SbAs3Se6 (space group #26) by HSE06+D3 => atomic volume 25.5 Å³ per atom
SrNiCu2 (10-10) (space group #166), 7.1 Å slab by WC => electronic density of states near the Fermi level (within about 0.2 eV) 0.613 states/eV per atom
Y3ZrAs4 (space group #65), Zn incorporated on the As sublattice (next to 4 Y and 2 Zr), sublattice concentration 1/16 by r2SCAN+D3(BJ)+SOC (remark: doubtful: it includes the strain energy of another functional's geometry) => substitutional energy 3.27 eV
ordered Sr0.5Ca1.5GeO4 (space group #38) by HSE06 => E_f -2.55 eV per atom
Mg2Ga2S5 (space group #164), isolated sheet, 1L by rVV10 => hole eff. mass (directional harmonic avg.) 0.566 m0
InPd4Sb3, (010)-oriented film, ca. 11 Å thick, in the ordered crystal's own setting, outermost Sb sites occupied by As by PBEsol => calculated band-gap energy 0.00 eV
ordered Cd0.25Hg0.25Zn0.5Te (space group #8) by HSE06 => calculated direct gap Eg,dir 1.230 eV
NiZn13 (space group #12) by PBEsol => electronic density of states near the Fermi level (within about 0.4 eV) 0.234 states/eV per atom, VRH shear modulus G 18.34 GPa, polycrystalline Young's modulus (Hill) 51.36 GPa, Voigt-Reuss-Hill Poisson ratio ν_VRH 0.401, polycrystalline longitudinal elastic wave velocity vl 3.749 km s⁻¹, transverse sound velocity vt of the polycrystalline aggregate 1.527 km s⁻¹
Co3PdNi2 (space group P4/mmm), (101) surface, 4.9 Å film by PBEsol => work function 4.93 eV
Ru4Ir (10-11) (space group #166), 9.2 Å slab by r2SCAN+SOC (remark: doubtful: it includes the strain energy of another functional's geometry) => surface energy 3.18 J/m^2
Li2BaGeO4 (space group #121) by PBEsol => bulk modulus B0 83 GPa
MgTeMoO6 (space group P21212) by r2SCAN+rVV10 (remark: doubtful) => average electron effective mass 1.60 m0